low-density amorphous InGaZnO4 (5.24 g/cm³), O atom (bonded to 1 In, 1 Ga and 1 Zn; to 1 In, 1 Ga and 2 Zn without the defect; 3.94 Å from the defect) at an O vacancy holding one H (charge -1; as H on metal; the missing O was bonded to 2 In and 1 Ga; nearest metals Ga at 1.8 Å, In at 2.2 Å, In at 2.5 Å, Ga at 3.2 Å and In at 3.5 Å)
functional: LAK on r2SCAN geometries
remark: such values missed their lab check; a learned potential made the glass; metals trap two of the electrons, and in HSE06 such forms are almost never as stable as charge +1; includes a lasting rearrangement of the glass
quadrupole coupling C_Q of ¹⁷O: 3.58 MHz

dissociative electron capture by gaseous ReO3H to give ReO2H + O⁻
functional: CCSD(T)//ωB97X-D3(BJ)
remark: not checked against measurements; some of this molecule's thresholds have a large triples correction; a ground state's spin is unsure
thermochemical threshold energy at 0 K: 5.33 eV

AlN(0001) slab with its topmost Al atoms present as 75% Al–OH and 25% Al–H2O, band of the O-H stretch of hydrogen-bonded OH2 bonded to Al (the 3rd highest in wavenumber of 6 such; one mode per cell), 1.0 nm² per periodic cell
functional: PBEsol
remark: the slab has an unscreened polarization field
harmonic wavenumber: 2745 cm-1

Si in the Σ = 5 (210) symmetric tilt boundary of fcc Ir, tilt axis [001], taking the place of iridium atoms, 6.05 solute atoms per square nanometre
functional: PBEsol + spin-orbit coupling + Landauer transport
remark: the same calculation in r2SCAN missed its lab check on pure metals' clean boundaries; the solute changed the boundary's structure; may not be converged
specific resistance added to the clean boundary's: 0.422 fΩ m²
specific resistance: 0.919 fΩ m²
mean electron reflection probability: 64.3 %
Landauer conductance per area: 0.6995 ×10¹⁵ S/m²

[1-100]-tilt symmetric grain boundary on (33-64) in hcp-Ru
functional: LAK + Landauer transport
remark: the same calculation in r2SCAN missed its lab check; a lower structure may exist; may depend on the cell's size
specific resistance: 0.609 fΩ m²
mean electron reflection probability: 49.6 %
Landauer conductance per area: 0.8146 ×10¹⁵ S/m²

hexagonal La2O3, La monovacancy (V_{La}), charge -2, spin 1/2, about Cs symmetry, nucleus: La with 7 O at 2.30 to 2.96 Å, 2.86 Å from the atom with the most spin, mean of 2 alike
functional: PBEsol on HSE06 geometries
remark: this charge is never the stable one; the state is in doubt; the isotropic part lacks core polarization
isotropic ¹³⁹La hyperfine coupling a: -19.2 MHz
axial ¹³⁹La hyperfine coupling b (A∥ = a + 2b): -1.29 MHz

amorphous Al2O3 with 7.2 OH/nm², MoCl5 adsorbed on a full inhibitor layer of 1-octanethiol (bound by OctSH + OH* → C8H17S* + H2O; 4.5 per nm²), in-plane cell area 1.11 nm²
functional: transition-state theory on r2SCAN+rVV10
remark: not checked against measurements; one patch of a glass that a learned potential made; the slab has a lower form; with estimated vibrations
log10 of the rate constant of molecular desorption in s⁻¹ (250 °C): 12.9

*NH3 + *Cl → *NH2 + *HCl on W(110)
functional: r2SCAN+rVV10//rev-vdW-DF2
remark: not checked against measurements
reaction energy (each species adsorbed separately): 1.63 eV

In-Ga-O in the amorphous phase (In:Ga at. ratio 2:1), O atom (bonded to 2 In and 1 Ga; 2.90 Å from the defect) at an O vacancy holding one H (charge +1; as H on metal; the missing O was bonded to 2 In and 1 Ga; nearest metals In at 1.9 Å, In at 2.1 Å, Ga at 2.6 Å, Ga at 3.1 Å and Ga at 3.3 Å)
functional: r2SCAN
remark: not checked against measurements; a learned potential made the glass; without the cell's charged background, about 0.2 eV higher per unit of positive charge; with the core hole its sign may differ
initial-state O 1s binding-energy shift (relative to its element's mean in the defect-free film): -0.36 eV
initial-state O 1s binding-energy shift (relative to the same atom without the defect): 0.00 eV

hydroxylated monoclinic ZrO2(-111) facet bearing 4.5 bridging OH groups per square nanometer, MoCl5 adsorbed on a full inhibitor layer of acetylacetone (enol) (bound by Hacac + OH* → C5H7O2* + H2O; 3.0 per nm²), in-plane cell area 1.33 nm²
functional: r2SCAN+rVV10
remark: not checked against measurements; includes a rearrangement of the surface; the adsorbed precursor is ionized, so this holds only at about one per cell
molecular adsorption energy (negative if bound): -0.71 eV

*SiH2 → *SiH + *H on TaSi2(10-12) (Si-terminated)
functional: rev-vdW-DF2
remark: this method missed its lab check
activation barrier from the adsorbed reactant: 0.03 eV

amorphous phase of In-Ga-Zn-O with 1:3:2 cation stoichiometry, O atom (bonded to 2 Ga and 1 Zn; 3.35 Å from the defect) at an O vacancy (charge +2; the missing O was bonded to 1 Ga and 2 Zn; nearest metals Zn at 2.4 Å, Zn at 2.6 Å, Ga at 2.8 Å, Ga at 3.4 Å and Ga at 3.4 Å)
functional: r2SCAN
remark: not checked against measurements; a learned potential made the glass; without the cell's charged background, about 0.2 eV higher per unit of positive charge; with the core hole its sign may differ
initial-state O 1s binding-energy shift (relative to its element's mean in the defect-free film): 0.32 eV
initial-state O 1s binding-energy shift (relative to the same atom without the defect): -0.10 eV